DFT results

Q: What does BEEF-vdW give for Sb substituting for Se in Hf2TaS4Se2 in P-1 (1 in 8) (remark: doubtful: it includes the strain energy of another functional's geometry)?
A: The substitution energy is 2.3 eV.

Task: estimate the HSE06 result for MgPt$_5$Ag$_2$ intermetallic in I4/mmm, No. 139 (remark: doubtful: it includes the strain energy of another functional's geometry).
Answer: formation energy -0.3 eV/atom

Q: What does HSE06 give for a neutral P antisite on the Al site (PAl) (next to 4 Sb) in Al$_2$In$_3$P$_3$Sb$_2$ in Cm, No. 8 (supercell size: 30 atoms)?
A: The calculated widest gap near the Fermi level is 0.435 eV and the calculated gap between filled and empty levels is 0.435 eV.

Q: What does Stillinger-Weber (force field) give for Cd$_5$ZnHg$_4$S$_6$Te$_4$ in Cm, No. 8?
A: The transverse speed of sound in a polycrystal is 1.960 km/s and the elastic Debye temperature is 215.7 K.

Q: What does N12 give for an As substitutional on Pd (AsPd) in FeSi-type AlPd (1 in every 16 substituted) (remark: doubtful)?
A: The substitution energy is 2.3 eV.

Task: estimate the r²SCAN result for SnAg$_2$GeSi$_2$P$_6$ in P1, No. 1.
Answer: bulk modulus 81 GPa

Task: estimate the PBEsol result for a neutral Mg antisite on the La site (MgLa) in magnesium lanthanum oxide MgLa$_3$O in Pm$\bar{3}$m, No. 221 (40-atom cell, chemical potentials of the pure elements) (remark: doubtful).
Answer: formation energy 1.0 eV

Task: estimate the r²SCAN result for the (010) surface plane of silver telluride Ag$_2$Te$_3$ in Immm, No. 71 (4.3 Å thick layer).
Answer: work function 4.1 eV